Task: estimate the HISS result for interstitial F near the interface of SiO2 on Si(001) (model 2) (1.3 Å into the Si from interface 1, bonded to 2 Si at charge +1, bonded to 1 Si at charge -1) (remark: one site in one model; a metastable level in HSE06; includes a wider rearrangement of the stack; its rebonding leaves an atom further out short of a bond; the defect moves or rebonds away from this site; its depth differs with its charge; the same calculation in HSE06 missed its lab check).
Answer: E(0/-1) − EV, with EV of Si 0.76 eV

Q: What does r2SCAN give for interstitial C near the interface of HfO2/SiO2 on Si(001) (model 2) (0.1 Å into the amorphous SiO2 from interface 3, the second interface of SiO2 with HfO2, bonded to 2 O + 1 Si at charge +2, bonded to 1 Hf + 1 O + 1 Si at charge -1) (remark: one site in one model; a metastable level in HSE06; includes a wider rearrangement of the stack; not converged with the cell's size; the same calculation in HSE06 missed its lab check)?
A: The E(+2/+1) − EV, with EV of Si is 0.37 eV and the E(+1/0) − EV, with EV of Si is 0.19 eV.

Task: estimate the TASK result for a Si vacancy near the interface of HfO2 on Si(001) (3.0 Å into the Si from interface 2, the lower (001) face of Si against HfO2, at a site bonded to 4 Si) (remark: one site in one model; one charge is only metastable; a nearby site is lower; a lower state of another sort isn't counted; not converged with the cell's size; the same calculation in HSE06 missed its lab check).
Answer: E(+2/+1) − EV, with EV of Si -0.33 eV

Q: What does r2SCAN give for an S-substituted N dangling bond (two Si neighbours) near the Si2N2O/Si(001) interface (0.4 Å into the amorphous Si2N2O from interface 1) (remark: one site in one model; one charge is only metastable; a nearby site is lower; a lower state of another sort isn't counted; includes a wider rearrangement of the stack; its depth differs with its charge; the same calculation in HSE06 missed its lab check)?
A: The E(+1/0) − EV, with EV of Si is -1.15 eV.

Task: estimate the HSE06 result for an N(Si)2 dangling-bond defect near the Si(001)/Si3N4 interface (0.6 Å into the Si from interface 1) (remark: one site in one model; one charge is only metastable; this method failed its lab check).
Answer: E(+1/0) − EV, with EV of Si -0.25 eV